Mg2Al6N (Fm-3m) | r2SCAN | average DOS within approximately ±0.2 eV of the Fermi level 0.426 states/eV per atom
Fe2Sn (P-3m1) | revTPSS | average DOS within approximately ±0.2 eV of the Fermi level 0.598 states/eV per atom | Fermi-surface average of vF 4.891 10⁵ m/s | spin polarisation of the electronic states near the Fermi level -43.48 % | maximum local spin moment 2.481 μB
CuAl2-type AgIn2, +1.5% uniaxial deformation along [110] | vdW-DF3-opt1 | average DOS within approximately ±0.2 eV of the Fermi level 0.406 states/eV per atom
Ba2CaNbS6 (C2/m) | LDA | average DOS within approximately ±0.2 eV of the Fermi level 0.786 states/eV per atom